Calculated properties

We ran DFT (PBEsol) on Co$_{5}$Ni$_{7}$B$_{4}$ (P1) (remark: doubtful: the cells may differ in a second way, such as a distortion that only some of them made, so their differences needn't come from the stated change) and found that its E$_{mix}$ (ref. Ni$_{3}$B and Co$_{3}$B, both I$\bar{4}$2m) is 27.98 meV per atom.
When the (001) surface of ZrS2 (Fd-3m) (10.3 Å film) is calculated with r2SCAN+SOC (remark: doubtful: it includes the strain energy of another functional's geometry), the surface energy is 0.6 J/m².
We ran r2SCAN+rVV10 on As replacing O (As$_{\mathrm{O}}$) (5-fold site) in perovskite calcium titanate (Pnma) (1 in 24) and found that its net spin magnetization integrated over the cell is 1 μ_B and its maximum site-projected spin moment is 0.380 μ_B.
When ZnN6 (C2) is calculated with DFT-LDA (remark: doubtful: it includes the strain energy of another functional's geometry), the ΔH$_{f}$ is 0.1 eV per atom. Measurements on ZnN6 (phase not stated) find a formation enthalpy of 50.8 kcal/mol.
When ordered In$_{0.5}$Al$_{0.25}$Ga$_{0.25}$S$_{0.25}$Se$_{0.75}$ (Pm) is calculated with PBEsol+D3(BJ), the calculated bandgap is 0.7 eV.
When a (11$\bar{2}$0)-oriented surface of Sr$_{2}$NiCu (R3m) (6.2 Å film) is calculated with WC (remark: doubtful: it includes the strain energy of another functional's geometry), the surface energy is 1.0 J/m².
When CoPtAl$_{6}$ (Cm) is calculated with DFT (PBEsol), the lattice parameter a is 4.871 Å, the unit-cell parameter b is 2.827 Å, the unit-cell edge length c is 17.46 Å, the crystal density is 5.768 g cm⁻³, the nearest-neighbor distance averaged over all atoms is 2.647 Å and the Pt–neighbour distance averaged over the 12 closest atoms is 2.713 Å.
We ran optB88-vdW on a (110)-oriented surface of ScAuZnIn (F$\bar{4}$3m) (7.0 Å film) and found that its calculated bandgap is 0.0 eV.
When a (110)-oriented surface of Al$_{3}$PAsSb (C222$_{1}$) (11.0 Å film) is calculated with r2SCAN meta-GGA, the surface energy is 1.3 J/m².
We ran r2SCAN meta-GGA on In replacing Sn (In$_{\mathrm{Sn}}$) (4-fold site) in Ru$_{3}$Sn$_{7}$ (Im$\bar{3}$m) (3.57% In) (remark: doubtful: the k-mesh, or the interpolation on it, may be too coarse) and found that its doped-site bond distance d$_{avg}$, averaged over the 4 nearest neighbours is 2.796 Å and its change in cell volume per atom is 0.274 %.
We ran AM05 on ordered RhPSe$_{0.5}$S$_{0.5}$ (P2$_{1}$) (remark: doubtful: it includes the strain energy of another functional's geometry) and found that its E$_{mix}$ (ref. RhPSe and RhPS, both P213) is 14.88 meV per atom.
We ran r2SCAN meta-GGA on Cu substituting for W in WO3 (Pm-3m) (1 in 8) and found that its lattice parameter a is 3.800 Å, its doped-site bond distance d$_{avg}$, averaged over the 6 nearest neighbours is 1.938 Å and its change in cell volume per atom is 0.286 %.
We ran r2SCAN+rVV10 on a neutral Pt monovacancy (V$_{\mathrm{Pt}}$) in Hf$_{4}$FePt (P4/mcc) (24-atom cell) and found that its DOS near E$_{F}$ (about ±0.4 eV) is 1.020 states/eV per atom.
We ran WC on a neutral O vacancy (site 2 of 5) in ZnO (P3m1) (30-atom cell, O-rich) (remark: doubtful: it includes the strain energy of another functional's geometry) and found that its ΔE$_{f}$ is 4.1 eV.
When a (001)-oriented surface of Mg$_{4}$YAg (Pmma) (22.9 Å film) is calculated with DFT (PBEsol), the surface energy is 1.0 J/m².
When a (010)-oriented surface of Co$_{3}$PdNi$_{6}$ (P2$_{1}$/m) (3.5 Å film) is calculated with DFT (PBEsol), the net magnetization is 1.0 μB per atom.
When Bi replacing Te (Bi$_{\mathrm{Te}}$) (5-fold site) in beta-tellurium monoiodide (1 in 12) is calculated with rVV10, the net spin magnetization integrated over the cell is 1 μ_B and the maximum site-projected spin moment is 0.241 μ_B.
We ran r2SCAN meta-GGA on a (100)-oriented surface of Ni$_{2}$SeTe$_{2}$ (P$\bar{1}$) (10.9 Å film) and found that its nearest-neighbor distance averaged over all atoms is 2.388 Å, its film thickness (nucleus to nucleus) is 9.813 Å and its shortest nearest-neighbor distance is 2.301 Å.
When ordered HgSe$_{0.5}$Te$_{0.5}$ (P$\bar{4}$m2) is calculated with HSE06 hybrid DFT, the calculated bandgap is 0.0 eV.
We ran PBEsol+SOC on LiDySe2 (R-3m) and found that its DOS near E$_{F}$ (about ±0.2 eV) is 1.424 states/eV per atom, its maximum site-projected spin moment is 4.648 μ_B and its magnitude of the largest atomic orbital magnetic moment is 3.008 μ_B.
When a (11$\bar{2}$0)-oriented surface of SrNiSi$_{2}$ (R3m) (7.8 Å film) is calculated with HSE06 hybrid DFT (remark: doubtful: it includes the strain energy of another functional's geometry), the surface energy is 0.9 J/m².
When AgNi$_{5}$Te$_{8}$ (I$\bar{4}$m2) is calculated with r2SCAN meta-GGA, the lattice parameter a is 7.688 Å and the unit-cell edge length c is 10.87 Å.
When a neutral Zr interstitial in SnZrO3 (R-3) (40-atom cell) is calculated with r2SCAN+rVV10, the largest atomic shift in the host crystal is 2.308 Å.
When the (100) surface of Hf4Rh3Zn (I4/mmm) (9.2 Å film) is calculated with r2SCAN+SOC (remark: doubtful: it includes the strain energy of another functional's geometry), the surface energy is 1.6 J/m².